formula & space group & case & theory & remark & result \\
\hline
MgO & - & pair made of an aluminum-on-magnesium substitution and a titanium-on-magnesium substitution (Al$_\text{Mg}$–Ti$_\text{Mg}$), charge 0, spin 3/2, about C2v symmetry, nucleus: Ti with 6 O at 2.23 to 2.24 Å, part of the defect and with the most spin & PBEsol on HSE06 geometries & transition-metal guests' couplings missed their lab check; not a gapped ground state in this method; the orbital term is left out, and may be large & dipolar hyperfine constant T for ⁴⁷Ti (A∥ = a$_{iso}$ + 2T) -0.81 MHz \\
Si$_3$N$_4$/Al$_{0.25}$Ga$_{0.75}$N system (polar Al$_{0.25}$Ga$_{0.75}$N orientations) & - & Si atom (bonded to 1 H at 1.51 Å and 3 N at 1.68 to 1.78 Å; 2.3 Å from the defect's centre; 2.1 Å into the amorphous Si3N4 from the interface at the metal face (0001) of Al0.25Ga0.75N) at interstitial H (charge +1; 1.8 Å into the amorphous Si3N4 from the interface at the metal face (0001) of Al0.25Ga0.75N) in a stack & HSE & one small model of the interface; includes a wider rearrangement of the stack; a bond of the stack has broken & ground-state intrinsic atomic orbital charge q$_{IAO}$ of Si 1.23 e \\
(NH$_2$ + H)/Si(100)-(2×1) (one pair on each dimer, every NH$_2$ on the same side of the row) & - & etch step (*Si)2(*SiH)Si(NH2) + H2O(g) + H2O(g) → (*Si)2Si(NH2)(OH) + *SiH2 + H2O(g) (H2O breaking the Si-Si dimer bond, with a second H2O as the proton's relay), 1.18 nm² cell & HSE06-D3(BJ)//r2SCAN+rVV10 with a ωB97M-V cluster correction & r2SCAN+rVV10 missed its lab check on barriers; the saddle may be that of another motion & ΔE‡ relative to the adsorbed reactants 1.66 eV; transition state energy E$_{TS}$ referenced to the free reactants 0.61 eV; reverse activation barrier with respect to the adsorbed final state 2.16 eV \\
monoclinic HfO2 & P21/c & W on Hf's site next to a vacancy of Hf, net spin 1 μB at charge -1 and 0 μB at charge -2 & HISS & one charge is never the lowest (negative U); the host also self-traps holes; such values missed their lab check & vertical emission energy for radiative capture of a hole by the defect in charge state -2 0.46 eV; vertical photoionization energy for hole emission from charge state -1 3.82 eV \\
BN & F-43m & Mn migration by the interstitial mechanism, path: the lowest for long-range travel, charge +2 & r²SCAN & a change of spin could lower the barrier; not checked against measurements & migration barrier 2.78 eV \\
TiN & Fm$\bar{3}$m, no. 225 & rhodium-on-nitrogen substitution (Rh$_\text{N}$) & RPBE on r2SCAN geometries & not checked against measurements & E$_{sol}$(Rh) vs. bulk Rh and N$_2$ 6.02 eV \\
monoclinic (P21/c) HfO2 with Lu on 6.25% of the cation sites and compensating vacancies on 1.56% of the O sites & - & clamped to the polar phase's (001) plane at +2% biaxial strain, in its own lowest orientation, one quasi-random Hf30Lu2O63 cell & GGA-PBEsol & not checked against measurements & average clamped static dielectric constant 17.9; static permittivity normal to the film at fixed strain, with its long axis in the film's plane and its twofold axis in the film's plane 20.3; mean high-frequency relative permittivity 4.87; lowest principal static dielectric constant at constant strain 15.2; intermediate principal value of the clamped static dielectric tensor 18.1; largest eigenvalue of the static dielectric tensor at fixed strain 20.3 \\
GaN(11$\bar{2}$0) slab, otherwise clean & - & reaction N2H4(g) + H* → N2H3* + H2(g) (exchange with a surface group; the molecule's H atom bonds to the surface group's H atom, and the rest of the molecule stays on the surface) at a surface Ga atom, 1.14 nm² cell & transition-state theory on RPBE//r2SCAN+rVV10 & not checked against measurements & log10 of the barrier-crossing rate in s⁻¹ per vacant site from the gas phase at 700 °C and 1 Torr -0.8; log10 of the barrier-crossing rate in s⁻¹ per vacant site from the gas phase at 900 °C and 1 Torr -0.4; log10 of the barrier-crossing rate in s⁻¹ per vacant site from the gas phase at 1100 °C and 1 Torr -0.1; log10 of the rate constant (s⁻¹) for reaction from the adsorbed state at 700 °C 5.3; log10 of the rate constant (s⁻¹) for reaction from the adsorbed state at 900 °C 6.6; log10 of the rate constant (s⁻¹) for reaction from the adsorbed state at 1100 °C 7.5 \\
a bilayer of GaSe-type GaInS2 (S-Ga-In-S from the bottom) on SnS2 sliding from AbC AbbA to AbC BccB stacking & - & sites lettered from the bottom, anions in capitals, strained to a common lattice & optB86b-vdW & not checked against measurements & lattice constant 3.696 Å; change in the electrostatic potential step (top vacuum minus bottom vacuum) 8.1 mV; switchable 2D polarisation (half the magnitude of the change in vertical dipole per unit area) 0.036 pC/m; peak interlayer shear stress (out of AbC AbbA stacking) 378 MPa \\
the reaction Si2H6* → 2 SiH3* on Si-terminated tetragonal MoSi2(112) precovered with 4.8 Cl per nm² & - & 1.24 nm² cell & harmonic transition-state theory on rev-vdW-DF2 & this method missed its lab check on clean surfaces' barriers; the surface itself rearranges; the layer rearranges into a higher form than its reference, and a lower one may exist; DFT didn't follow the whole path; further bonds break past the saddle & log10 of the forward rate constant in s⁻¹ at 200 °C 3.0; log10 of the forward rate constant in s⁻¹ at 300 °C 4.5; log10 of the forward rate constant in s⁻¹ at 400 °C 5.5; log10 of the site-normalized backward rate constant in s⁻¹ at unit coverages, 300 °C 0.3; log10 of the reactive sticking coefficient at 300 °C, neglecting site blocking by the layer -9.2 \\
CdTe & - & pair made of a hydrogen interstitial and a hydrogen interstitial (H$_\text{i}$–H$_\text{i}$), charge 0, atom: Cd with 4 Te at 2.83 to 2.84 Å, 5.4 Å from the defect & PBEsol ΔSCF on r2SCAN geometries & such values missed their lab check, which had only other elements & Cd 3d core-level shift relative to the perfect crystal -0.01 eV \\
cyclo[C(O)CHCH$_2$CHCHCHCHCH]_ads → cyclo[CCHCH$_2$CHCHCHCHCH]_ads + O_ads at the rhodium (100) surface & - & - & harmonic transition-state theory on RPBE//rev-vdW-DF2 & - & log10 of the forward rate constant in s⁻¹ at 200 °C -0.5; log10 of the forward rate constant in s⁻¹ at 300 °C 1.9; log10 of the forward rate constant in s⁻¹ at 400 °C 3.7; log10 of the site-normalized backward rate constant in s⁻¹ at unit coverages, 300 °C 5.1 \\
scission of the Hf–O linkage in Hf(OH)$_3$–OTi(OH)$_3$ (cluster representing doped or mixed HfO$_2$) by HF in the presence of H$_3$O⁺ in water & - & 3 further explicit waters, etchant at 1 mol/L, its parts already together, a path on which the metal first binds the new group & ωB97M-V/SMD//B3LYP-D4 & this method missed its lab check; includes the metal's uptake of water; the metal may hold too few waters; forms with a further bridge, which can be much lower, were left out & ΔG(separated reactants → product complex) at 25 °C -113.9 kJ/mol \\
SiH$_3$SiH$_2$ on the Ru(0001) surface at a hexafluoroacetylacetonate precoverage of 1.3 nm⁻² & - & 1.59 nm² cell, hfac: hexafluoroacetylacetonate & rev-vdW-DF2 & a bond is so stretched that an adsorbate may be little more than its pieces; an adsorbed state may be short-lived & nearest-neighbour Si_ads–Ru_surf distance 2.33 Å; nearest-neighbour H_ads–Ru_surf distance 1.68 Å; r$_{max}$(Si–H), adsorbate-internal bonds 1.84 Å; internal Si-Si bond length of the adsorbate 2.88 Å \\
In-Ga-Zn oxide (amorphous, 2:1:1 metal atomic ratio) & - & O atom (neighbours Ga at 1.83 Å (which has 4 O), Zn at 2.05 Å (4 O), In at 2.10 Å (6 O), Ga at 2.25 Å (5 O)), defect-free, quenched sample 6, 1 eV broadening, energy scale calibrated to ZnO's measured peak & LAK with a full core hole on r2SCAN geometries & not checked against measurements; a learned potential made the glass & cross section at the 1st of 2 maxima in the O K-edge NEXAFS spectrum 1.03 Mb; cross section at the 2nd of 2 maxima in the O K-edge NEXAFS 0.93 Mb \\
rutile GeO$_2$ & P4$_2$/mnm, no. 136 & chromium-on-germanium substitution (Cr$_\text{Ge}$), in its lowest form at each charge & HSE & the supercell may bias an open shell's anisotropy; not checked against measurements & formation energy relative to the unstrained crystal at -1.5% hydrostatic volume strain, charge +1, Fermi energy at the valence band edge -9 meV; formation energy relative to the unstrained crystal at +1.5% hydrostatic volume strain, charge +1, Fermi energy at the valence band edge 6 meV; change in defect formation energy at -2% biaxial strain in the (001) plane for charge state +1, with the Fermi level at the VBM -41 meV; change in defect formation energy at +2% biaxial strain in the (001) plane for charge state +1, with the Fermi level at the VBM -19 meV; ΔE$_f$ (q = +1, E$_F$ = E$_{VBM}$) at -1% strain under uniaxial stress along [100] -9 meV; ΔE$_f$ (q = +1, E$_F$ = E$_{VBM}$) at +1% strain under uniaxial stress along [100] -6 meV \\
gas-phase abstraction reaction of ZrF$_4$ with SiCl$_3$ to give ZrF$_3$ and SiCl$_3$F & - & - & r2SCAN-D4//ωB97X-D3(BJ) & the same calculation in ωB97M-V missed its lab check on transition metals' reaction enthalpies & heat of reaction ΔH at 298 K 22.9 kJ/mol \\
R3m phase of InGaZnO$_4$ with tantalum impurities occupying 4% of the indium lattice sites (4.9×10²⁰ per cm³) & - & crystal with Ga and Zn in separate layers, periodic array of neutral dopants, at the undoped r2SCAN lattice, no spin-orbit coupling & TASK on r2SCAN geometries & not checked against measurements & shift of the valence band maximum on doping, referenced to the host atomic cores 0.000 eV; unfolded weight at the valence band edge E$_v$ 99 %; Ta share of the VB edge 0.0 %; CBM energy of the doped crystal relative to the pristine CBM, after alignment at the host cores -0.046 eV; spectral weight P$_{Km}$(k) of the conduction band edge state 99 %; CBM weight on Ta 0.9 % \\
W substituting for Co at the coincidence interface of Si-terminated CoSi2(111) with N-terminated WC-type TaN(0001) & - & substituting for Co 0.6 Å from the interface plane, one solute atom per 0.86 nm², matched at 7:12 surface cells, rotated by 10.9°, TaN strained by -2.2% and -2.2% & r²SCAN & not checked against measurements; an idealized interface, with no sites tried inside the TaN; a lower structure may exist; the clean interface may be only metastable & segregation energy from its most stable form, off the lattice sites beside an empty Co site, in bulk CoSi2 (negative if bound) -2.53 eV \\
breaking of the Si-Ge bond in a cluster model of SiGe, Si(OH)$_3$-Ge(SiH$_3$)$_3$, on reaction with HF$_2$⁻ in the aqueous phase & - & 3 further explicit waters, etchant at 1 mol/L, associative path & ωB97M-V/C-PCM//B3LYP-D4 & this method missed its lab check & ΔG(separated reactants → reactant complex) at 25 °C 6.5 kJ/mol; Gibbs energy of activation for TS1 measured from the separated reactants (Si-F formation and H transfer, 25 °C) 52.0 kJ/mol; ΔG of the first intermediate (adduct) vs. separated reactants at 25 °C 25.4 kJ/mol; ΔG(IM2) relative to isolated reactants (bond cleaved, new group on central atom, T = 25 °C) -14.0 kJ/mol; free energy of the H-transfer transition state TS3 relative to the isolated reactants at 25 °C 17.2 kJ/mol; ΔG(separated reactants → product complex) at 25 °C -83.8 kJ/mol \\
α-Al$_2$O$_3$ & - & pair made of a calcium-on-aluminum substitution and a copper interstitial (Ca$_\text{Al}$–Cu$_\text{i}$), charge -1, spin 1/2, about C3 symmetry, nucleus: O with 4 Al at 1.80 to 2.00 Å, 4.42 Å from the atom with the most spin, mean of 3 alike & DD-PBE0 on HSE06 geometries & this charge is never the stable one & isotropic hyperfine parameter a for ¹⁷O -9.06 MHz; A$_{dip}$(¹⁷O) (A∥ = A$_{iso}$ + 2A_dip) -0.59 MHz; spin-up minus spin-down electron count in the atom's Voronoi cell 0.004 electrons \\
hydrogenated amorphous carbon (a-C:H, 36 at.% H, C$_{96}$H$_{54}$ cell) & - & reaction C=C + HBr → C(Br)-CH of one molecule with one C=C bond, at one 1.34 Å bond picked as typical, with the attacked C bonded to 1 H and 2 C, and the double bond's other C to 3 C at angles of 114° and 123° to the bond & rev-vdW-DF2 on r2SCAN+rVV10 geometries & barely checked against measurements; the glass is a bond-switching model; probably about 0.2 eV too low, to judge by coupled cluster on molecules; the highest of 2 saddles & reaction barrier measured from the free molecule and the empty glass 1.59 eV \\
reaction Ir(CH2CHCH2)(CH2CCH2)* → Ir(CH2CHCH2)* + CH2CCH2* on Si-terminated IrSi(011) (axes b < a < c) precovered with 15.3 Si per nm² & - & 1.57 nm² cell & harmonic transition-state theory on optB88-vdW//rev-vdW-DF2 & the same calculation in rev-vdW-DF2 missed its lab check on clean surfaces' barriers; the surface itself rearranges; an adsorbed state may be short-lived; the saddle has no imaginary mode on a rigid slab; the layer is metastable; the saddle is mainly another motion than the bond's breaking & log10 of the site-normalized backward rate constant in s⁻¹ at unit coverages, 300 °C -9.2 \\
RuTi & Pm$\bar{3}$m, no. 221 & manganese diffusing by the vacancy mechanism, on Ru's site, paired with a vacancy of Ru & RPBE on r2SCAN geometries & not checked against measurements; an upper bound; activation energies built on it missed their lab check & 3D migration barrier 3.88 eV; energy of the highest solute–vacancy exchange transition state above the lowest-energy solute–vacancy pair 3.04 eV \\